Calculated properties

| Formula | Case | Theory | Remark | Result |
|---|---|---|---|---|
| Ag3In on ZnO(0001) | - | r2SCAN with HSE06 band edges | this method failed its lab check | n-type barrier height -0.15 eV; p-type barrier height 2.65 eV |
| TaSi2 contact on Si(111), with Pd segregation | - | r2SCAN with HSE06 band edges | this method failed its lab check | n-type barrier height 0.68 eV; p-type barrier height 0.44 eV |
| I4/mmm ZrAl3(001) on Pa-3 ZnSe2(100) | - | r2SCAN+rVV10 | this method failed a lab check: work of separation | ideal work of separation (W_sep) 2.09 J m-2 |
| VNi3(112)/TbPO4(110) | - | r2SCAN+rVV10 | this method failed a lab check: work of separation | ideal work of separation (W_sep) 1.10 J m-2 |
| Au3In on Cd2SeTe(110) | - | r2SCAN with HSE06 band edges | this method failed its lab check | n-type barrier height 0.15 eV; p-type barrier height 0.94 eV |
| substitutional Mo on the Ti site at the C49-TiSi2(010)/Si0.5Ge0.5(001) interface | impurity sheet density 1.62×10¹⁴ cm⁻² | r²SCAN | an idealized interface; this method failed its lab check | layer-resolved impurity site energy, titanium site, atomic layer 2 of C49-TiSi2, vs. main interface site 0.00 eV; E_bulk − E_interface for a substitutional dopant on the Ti site of C49-TiSi2, with E_interface taken at the main interface site 0.81 eV |
| As-terminated ErAs(001)/GaAs(001) heterointerface with Ge substituted for Ga | impurity sheet density 1.56×10¹⁴ cm⁻² | r²SCAN | a lone dopant may differ; an idealized interface; this method failed its lab check on Si and Ge | energy difference ΔE (Ga site in the bulk-like region of GaAs minus main interfacial site) 1.00 eV; ΔE (replacing Ga in GaAs atomic layer 6, with respect to the main interface site) 0.64 eV; impurity energy on the Ga sublattice in the fourth atomic plane of GaAs, referenced to the principal interfacial site 0.24 eV; energy at the Ga site in the second atomic layer of GaAs relative to the main interface site 0.00 eV |
| Mn3Pt electrode on amorphous HfSiO4 | - | r²SCAN | a learned potential made the glass; this method failed a lab check: effective work function on HfO₂ | gate electrode EWF 4.453 eV |